A Cl atom (bonded to 2 Zn of the surface) of reacted TaCl5 (split into Cl4Ta (on O and Zn) and Cl (on Zn)) on hydroxylated wurtzite ZnO(0001) surface with 5.6 OH per nm² in bridge sites (coverage 0.92 per nm²) was studied in r²SCAN+rVV10 (remark: the slab has an unscreened polarization field; other products may be lower), where its shortest Cl–Zn bond length to the surface equals 2.39 Å, its length of the longest bond from chlorine to surface zinc equals 2.61 Å and its perpendicular height above the outermost heavy atom of the adsorbate-free substrate equals 0.6 Å.